Simulation summary

orthorhombic PtNi5Al6(010) surface [Cmmm], 6.2 Å slab | r²SCAN+rVV10 | surface energy: 1.98 J/m²
orthorhombic Cr2Ir3B5 [Imm2], neutral iridium-on-chromium antisite (IrCr), vs. pure elements, 50 atoms/cell | HSE (remark: doubtful: it includes the strain energy of another functional's geometry) | E_form: -0.85 eV